Calculated properties

With PBEsol ΔSCF on r²SCAN+rVV10 geometries, we obtain for a C atom (bonded to 3 H and Si; C-Si 1.86 Å) of intact adsorbed SiMe3(NHSiMe3) on bare β-Si3N4(0001) (coverage 0.67 per nm²) (remark: its lab check passed, but had no case like this; the surface is metastable, as it has a lower form; at best metastable, as a reacted form is lower) a C 1s core ionization energy (relative to the vacuum level of the surface with no adsorbate, calibrated using one experimental peak) of 289.57 eV. With r²SCAN ΔSCF on r²SCAN+rVV10 geometries, we obtain for a C atom (in C8H24N4Ta; bonded to 3 H and N; one of 8 alike) of the adsorbed product of the step O-H* + Ta(NMe2)5 → O-Ta(NMe2)4* + HNMe2 on hydroxylated (111)-oriented slab of bixbyite In2O3 with 3.4 bridged OH groups per nm² (θ = 0.56 nm⁻²) (remark: its lab check passed, but had no case like this; the product may have lower forms) a C 1s core ionization energy (relative to the vacuum level of the surface with no adsorbate, calibrated using one experimental peak) of 290.18 eV. With HSE06 ΔSCF on r²SCAN+rVV10 geometries, we obtain for a C atom (bonded to H, O and 2 C) of intact adsorbed iPrOH on fluorinated anatase TiO2(101), with 5.2 terminal F and 5.2 bridging F per nm² (coverage 0.86 per nm²) (remark: its lab check passed, but had no case like this) a C 1s core ionization energy (relative to the vacuum level of the surface with no adsorbate, calibrated using one experimental peak) of 293.01 eV. Calculations on a C atom (bonded to 3 H and Al, and to Hf of the surface) of intact adsorbed AlMe3 on clean m-HfO2(001) (θ = 0.95 nm⁻²) with PBEsol ΔSCF on r²SCAN+rVV10 geometries (remark: its lab check passed, but had no case like this; the surface is metastable, as it has a lower form; at best metastable, as a reacted form is lower) yield a C 1s core ionization energy (relative to the vacuum level of the surface with no adsorbate, calibrated using one experimental peak) of 289.24 eV. Calculations on a surface C atom (bonded to 3 H, and to Br of the adsorbate; 0.4 Å above the adsorbate-free surface's top heavy atom) beside reacted HBr (split into CH3Br (with CH3 from the slab, with no bond to the surface) and H (on O)) on α-cristobalite SiO2(101) slab carrying 4.9 OCH3 per nm² of surface (θ = 0.61 nm⁻²) with r²SCAN ΔSCF on r²SCAN+rVV10 geometries (remark: its lab check passed, but had no case like this; other products may be lower) yield a C 1s core ionization energy (relative to the vacuum level of the surface with no adsorbate, calibrated using one experimental peak) of 290.90 eV. With PBEsol ΔSCF on r²SCAN+rVV10 geometries, we obtain for a C atom (in C2H6Al; bonded to 3 H and Al, and to Ir of the surface) of the adsorbed product of the step AlHMe2 → AlMe2* + H* on bare Ir(111) (coverage 0.98 per nm²) (remark: its lab check passed, but had no case like this; the product may have lower forms) a C 1s binding energy (referenced to the Fermi level, calibrated to one measured line) of 283.69 eV. With r²SCAN ΔSCF on r²SCAN+rVV10 geometries, we obtain for a C atom (bonded to 3 H and C) of intact adsorbed BuSH on distorted form of the adsorbate-free c-TaN(100) surface (θ = 0.65 nm⁻²) (remark: its lab check passed, but had no case like this; the thin slab distorts; the surface is metastable, as it has a lower form; the slab is probably too thin, so it may be 0.4 eV off; the hole is probably overscreened in this small cell) a C 1s binding energy (referenced to the Fermi level, calibrated to one measured line) of 285.98 eV. With PBEsol ΔSCF on r²SCAN+rVV10 geometries, we obtain for a C atom (in CH3; bonded to 3 H, and to Al of the surface) of the adsorbed product of the step AlMe2(OiPr) → AlMe(OiPr)* + Me* on pristine Al(111) (θ = 0.91 nm⁻²) (remark: its lab check passed, but had no case like this; the product may have lower forms) a C 1s binding energy (referenced to the Fermi level, calibrated to one measured line) of 283.29 eV. With PBEsol ΔSCF on r²SCAN+rVV10 geometries, we obtain for a C atom (in CH3O; bonded to 3 H and O) of the adsorbed product of the step MeOH → OMe* + H* (MeOH dissociates at a bond to H) on Ru(0001) with one hcp-bound O atom per four top-layer Ru atoms (2×2 periodicity) (θ = 0.99 nm⁻²) (remark: the product may have lower forms) a C 1s binding energy (referenced to the Fermi level, calibrated to one measured line) of 285.74 eV. Calculations on a C atom (bonded to 3 H and N; one of 8 alike) of intact adsorbed Zr(NMe2)4 on bare GaAs(110) (coverage 0.74 per nm²) with PBEsol ΔSCF on r²SCAN+rVV10 geometries (remark: its lab check passed, but had no case like this) yield a C 1s core ionization energy (relative to the vacuum level of the surface with no adsorbate, calibrated using one experimental peak) of 291.01 eV. Calculations on a C atom (in C6H18HfN3; bonded to 3 H and N; C-N 1.45 Å) of reacted HfCp(NMe2)3 (split into C6H18HfN3 (on Si and Ti) and C5H5 (on Ti)) on bare C54-phase TiSi2(001) (θ = 0.64 nm⁻²) with RPBE ΔSCF on r²SCAN+rVV10 geometries (remark: its lab check passed, but had no case like this; the thin slab distorts; the surface is metastable, as it has a lower form; other products may be lower; the hole is probably overscreened in this small cell; a charge-transfer final state, so the main line may lie higher) yield a C 1s binding energy (referenced to the Fermi level, calibrated to one measured line) of 286.29 eV. Calculations on a C atom (bonded to 3 H and C) of intact adsorbed EtSH on bare Ta(110) (coverage 0.81 per nm²) with RPBE ΔSCF on r²SCAN+rVV10 geometries (remark: its lab check passed, but had no case like this; at best metastable, as a reacted form is lower; a charge-transfer final state, so the main line may lie higher) yield a C 1s binding energy (referenced to the Fermi level, calibrated to one measured line) of 285.21 eV. With r²SCAN ΔSCF on r²SCAN+rVV10 geometries, we obtain for a C atom (bonded to H and 2 C, and to Si of the surface) of intact adsorbed pyrrole on clean NiSi(010) surface (indexed in Pnma with b as the shortest axis) (θ = 0.89 nm⁻²) (remark: its lab check passed, but had no case like this; the thin slab distorts; the surface is metastable, as it has a lower form) a C 1s binding energy (referenced to the Fermi level, calibrated to one measured line) of 284.52 eV. With r²SCAN ΔSCF on r²SCAN+rVV10 geometries, we obtain for a C atom (in C5HF6O2; bonded to 3 F and C; one of 2 alike) of reacted hexafluoroacetylacetone (enol) (split into C5HF6O2 (on Zn) and H (on O)) on fluorinated wurtzite ZnO(10-10) (F coverage 11.9 nm⁻²) (θ = 0.75 nm⁻²) (remark: its lab check passed, but had no case like this; the surface is metastable, as it has a lower form; other products may be lower) a C 1s core ionization energy (relative to the vacuum level of the surface with no adsorbate, calibrated using one experimental peak) of 298.34 eV. Calculations on an added C atom (bonded to 2 O at 1.27 to 1.30 Å and 1 N at 1.32 Å; 1.3 Å outside the electrode's outer plane) at interstitial C (1.3 Å outside the electrode's outer plane) in a stack of monoclinic ZrO2(010) between TiN(001) electrodes with 5.5 more O per nm² with r²SCAN ΔSCF (remark: atoms' shifts narrowly missed their lab check; one small model of the interface; the oxide's binding energies are probably too high) yield a C 1s BE (vs. EF, calibrated to one measured line) of 288.20 eV. With PBEsol ΔSCF on r²SCAN+rVV10 geometries, we obtain for a C atom (in C4H12NSi; bonded to 2 H, N and C; one of 2 alike) of the adsorbed product of the step SiH2(NEt2)2 → SiH2(NEt2)* + NEt2* on bare Ge(100), with buckled dimers (p(2×2)) (coverage 0.78 per nm²) (remark: its lab check passed, but had no case like this; the product may have lower forms) a C 1s core ionization energy (relative to the vacuum level of the surface with no adsorbate, calibrated using one experimental peak) of 290.29 eV. Calculations on a C atom (in C2H5; bonded to 2 H and C, and to Si of the surface) of reacted ZnEt2 (split into C2H5Zn (on Ge and O) and C2H5 (on Si)) on OH/H-terminated Si0.5Ge0.5(100) (OH on Si and H on Ge of each dimer, alternating sides along the row) (θ = 0.82 nm⁻²) with PBEsol ΔSCF on r²SCAN+rVV10 geometries (remark: its lab check passed, but had no case like this; one random arrangement of the alloy; other products may be lower) yield a C 1s core ionization energy (relative to the vacuum level of the surface with no adsorbate, calibrated using one experimental peak) of 288.46 eV. With HSE06 ΔSCF on r²SCAN+rVV10 geometries, we obtain for a C atom (bonded to 3 H and N; the lower in binding energy of 2 such) of intact adsorbed SiMe3(NMe2) on clean 4H-SiC (11-20) (θ = 0.93 nm⁻²) (remark: its lab check passed, but had no case like this; at best metastable, as a reacted form is lower) a C 1s core ionization energy (relative to the vacuum level of the surface with no adsorbate, calibrated using one experimental peak) of 290.87 eV and an EB(C 1s) − EB(substrate C 1s) of 2.98 eV. Calculations on a C atom (in CH2; bonded to 2 H, and to 2 Si of the surface) of reacted CH2 (inserted into a surface Si-Si bond) on dimerized Si(100) (2×1) fully covered by OH/H pairs, one per dimer, with the OH groups in line along one side of the row (θ = 0.85 nm⁻²) with r²SCAN ΔSCF on r²SCAN+rVV10 geometries (remark: the surface is metastable, as it has a lower form; other products may be lower) yield a C 1s core ionization energy (relative to the vacuum level of the surface with no adsorbate, calibrated using one experimental peak) of 288.07 eV. Calculations on a C atom (in C2H6Al; bonded to 3 H and Al; one of 2 alike) of the adsorbed product of the step AlMe3 → AlMe2* + Me* on W(110), with half a layer of O in threefold hollows (2×1) (coverage 0.88 per nm²) with RPBE ΔSCF on r²SCAN+rVV10 geometries (remark: its lab check passed, but had no case like this; the product may have lower forms) yield a C 1s binding energy (referenced to the Fermi level, calibrated to one measured line) of 283.33 eV. With PBEsol ΔSCF on r²SCAN+rVV10 geometries, we obtain for a C atom (bonded to 3 H and N; one of 4 alike) of intact adsorbed Mo(NtBu)2(NMe2)2 on amorphous Al2O3 with 7.2 OH groups/nm² (θ = 0.45 nm⁻²) (remark: its lab check passed, but had no case like this; one small patch, and a learned potential made the glass; the surface is metastable, as it has a lower form; at best metastable, as a reacted form is lower; a bond of the surface opens) a C 1s core ionization energy (relative to the vacuum level of the surface with no adsorbate, calibrated using one experimental peak) of 290.59 eV. With r²SCAN ΔSCF on r²SCAN+rVV10 geometries, we obtain for a C atom (bonded to O and Co, and to 3 Co of the surface; one of 2 alike) of intact adsorbed CoCp(CO)2 on pristine Co(0001) (θ = 1.19 nm⁻²) (remark: its lab check passed, but had no case like this) a C 1s binding energy (referenced to the Fermi level, calibrated to one measured line) of 285.38 eV. Calculations on a C atom (in C9H24N3Zr; bonded to 2 H, N and C; one of 3 alike) of the adsorbed product of the step O-H* + Zr(NEtMe)4 → O-Zr(NEtMe)3* + HNEtMe on hydroxyl-covered monoclinic ZrO2(001) with a bridging OH density of 7.5 × 10¹⁴ cm⁻² (θ = 0.93 nm⁻²) with HSE06 ΔSCF on r²SCAN+rVV10 geometries (remark: its lab check passed, but had no case like this; the product may have lower forms) yield a C 1s core ionization energy (relative to the vacuum level of the surface with no adsorbate, calibrated using one experimental peak) of 290.50 eV. Calculations on a C atom (in C5H5Mg; bonded to H and 2 C; one of 2 alike) of the adsorbed product of the step N-H* + MgCp2 → N-Mg(C5H5)* + CpH on AlN(10-10) slab with each top Al terminated by a single NH2 and each top N by a single H (θ = 1.08 nm⁻²) with HSE06 ΔSCF on r²SCAN+rVV10 geometries (remark: its lab check passed, but had no case like this; the product may have lower forms) yield a C 1s core ionization energy (relative to the vacuum level of the surface with no adsorbate, calibrated using one experimental peak) of 288.40 eV. With HSE06 ΔSCF on r²SCAN+rVV10 geometries, we obtain for a C atom (bonded to 3 H and In; C-In 2.20 Å) of intact adsorbed (3-dimethylaminopropyl)dimethylindium on amorphous InGaZnO4 with 6.9 OH groups/nm² (θ = 0.86 nm⁻²) (remark: its lab check passed, but had no case like this; one small patch, and a learned potential made the glass; the surface is metastable, as it has a lower form; partly dissociated, with a bond stretched by over 18%; a bond of the surface opens) a C 1s core ionization energy (relative to the vacuum level of the surface with no adsorbate, calibrated using one experimental peak) of 288.39 eV. With PBEsol ΔSCF on r²SCAN+rVV10 geometries, we obtain for a C atom (in CH3Al; bonded to 3 H and Al) of reacted AlMe3 (split into CH3Al (on Pt) and 2 × CH3 (on Pt)) on pristine Pt(111) (θ = 0.94 nm⁻²) (remark: its lab check passed, but had no case like this; other products may be lower) a C 1s binding energy (referenced to the Fermi level, calibrated to one measured line) of 283.32 eV. With r²SCAN ΔSCF on r²SCAN+rVV10 geometries, we obtain for a surface C atom (bonded to 3 C, and to C of the adsorbate; 0.1 Å above the adsorbate-free surface's top heavy atom; one of 3 alike) beside intact adsorbed acetylacetone (enol) on clean, symmetrically dimerized (2×1) diamond(100) surface (θ = 0.99 nm⁻²) (remark: at best metastable, as a reacted form is lower) a C 1s core ionization energy (relative to the vacuum level of the surface with no adsorbate, calibrated using one experimental peak) of 290.39 eV, an EB(C 1s) − EB(substrate C 1s) of -0.56 eV, a C 1s XPS shift due to initial-state effects, measured from the substrate's own peak of -0.47 eV and a ΔBE_final(C 1s) vs. substrate peak of -0.09 eV. Calculations on a C atom (bonded to 3 H and O) of intact adsorbed MeOH on In0.5Ga0.5As(110) (clean surface) (θ = 0.69 nm⁻²) with r²SCAN ΔSCF on r²SCAN+rVV10 geometries (remark: its lab check passed, but had no case like this; the alloy is an ordered stand-in; less sure, as electrons probably drifted into a level that the hole pulls down) yield a C 1s core ionization energy (relative to the vacuum level of the surface with no adsorbate, calibrated using one experimental peak) of 291.66 eV. With PBEsol ΔSCF on r²SCAN+rVV10 geometries, we obtain for a C atom (bonded to 3 H and Si; one of 3 alike) of intact adsorbed trimethyl(pyrrolidino)silane on pristine Cu(111) (θ = 0.67 nm⁻²) (remark: its lab check passed, but had no case like this) a C 1s binding energy (referenced to the Fermi level, calibrated to one measured line) of 283.90 eV. With PBEsol ΔSCF on r²SCAN+rVV10 geometries, we obtain for a C atom (bonded to 3 H and C) of intact adsorbed EtSH on pristine Pd(111) (θ = 0.95 nm⁻²) (remark: its lab check passed, but had no case like this) a C 1s binding energy (referenced to the Fermi level, calibrated to one measured line) of 284.60 eV. With HSE06 ΔSCF on r²SCAN+rVV10 geometries, we obtain for a C atom (in C4F3; bonded to 2 C, and to La of the surface) of reacted hexafluorobutadiene (split into 3 × F (on La) and C4F3 (on La and O)) on clean hexagonal La2O3(0001) (θ = 0.83 nm⁻²) (remark: its lab check passed, but had no case like this; other products may be lower; a little less sure, as it converged slowly) a C 1s core ionization energy (relative to the vacuum level of the surface with no adsorbate, calibrated using one experimental peak) of 289.31 eV.